Computed values

| formula | case | method | remark | result |
|---|---|---|---|---|
| first intermediate in the aqueous cleavage of the Si-C bond of SiF3-CH2NH2 (a cluster model of a low-k film, as made or after a plasma) by HF | 3 further explicit waters, etchant at 1 mol/L, associative path; at this point: adduct | ωB97M-V/SMD//B3LYP-D4 | - | Si-C Wiberg bond order (bond to the leaving group) 0.70; intrinsic atomic orbital charge on the central Si 1.93 e; intrinsic atomic orbital charge on the leaving C -0.60 e; Si-O Wiberg bond order (new bond) 0.69 |
| second transition state in the aqueous cleavage of the Si-C bond of SiF3-CH=CH2 (a cluster model of a low-k film, as made or after a plasma) by HF2⁻ | 3 further explicit waters, etchant at 1 mol/L, associative path; at this point: Si-F forms and H transfer | ωB97M-V/SMD//B3LYP-D4 | - | Si-C Wiberg bond order (bond to the leaving group) 0.71; intrinsic atomic orbital charge on the central Si 1.91 e; intrinsic atomic orbital charge on the leaving C -0.60 e; Si-F Wiberg bond order (forming bond) 0.20 |
| second transition state in the aqueous oxidation of the Si-C bond of Si(OSiH3)2(OH)-CH3 (a cluster model of a low-k organosilicate) by H2O2 | 3 further explicit waters, etchant at 1 mol/L, multistep oxidation; at this point: C-O forms, Si-C breaks, O-O breaks and H transfer | ωB97M-V/SMD//B3LYP-D4 | probably too high, as this functional overestimates saddles with a long O-O bond | Si-C Wiberg bond order (bond to the leaving group) 0.57; intrinsic atomic orbital charge on the central Si 1.80 e; intrinsic atomic orbital charge on the leaving C -0.80 e |
| intermediate in the aqueous cleavage of the Si-C bond of Si(OH)3-CH3 (a cluster model of a low-k organosilicate) by F⁻ | 4 further explicit waters, etchant at 1 mol/L, associative path; at this point: adduct | ωB97M-V/SMD//B3LYP-D4 | - | Si-C Wiberg bond order (bond to the leaving group) 0.76; intrinsic atomic orbital charge on the central Si 1.81 e; intrinsic atomic orbital charge on the leaving C -0.93 e; Si-F Wiberg bond order (new bond) 0.38 |
| intermediate in the aqueous cleavage of the Si-C bond of Si(OH)3-C6H5 (a cluster model of a low-k film, as made or after a plasma) by acid hydrolysis with H3O⁺ | 3 further explicit waters, etchant at 1 mol/L, direct path with no adduct; at this point: with the bond whole | ωB97M-V/SMD//B3LYP-D4 | - | Si-C Wiberg bond order (bond to the leaving group) 0.31; intrinsic atomic orbital charge on the central Si 1.92 e; intrinsic atomic orbital charge on the leaving C -0.39 e |